DFT results

r²SCAN on r²SCAN+rVV10 geometries gives a vacuum-separated Hf0.5Zr0.5O2 (110) slab containing 8 cation layers and constructed from the monoclinic structure (space group P21/c) (Hf and Zr in alternate planes, with 1 × (O replaced by 2 Cl) on each face per 38 Å² cell) (remark: not checked against measurements) a γ_surf (mean of both faces, relative to the crystal and free HCl and H2O at 0 K) of 0.7 J/m², an E − E_ref (ref.: bulk monoclinic P21/c with isolated HCl and H2O at 0 K) of 197.6 meV per cation, a ΔE_bulk of the parent phase relative to the m-phase (P21/c) of 0.3 meV per cation, a reaction energy ΔE_r of the pristine film with HCl, releasing H2O, per O replaced by 2 Cl (negative if favourable) of -2.178 eV and an absolute value of the vacuum-level discontinuity across the film of 0.14 eV.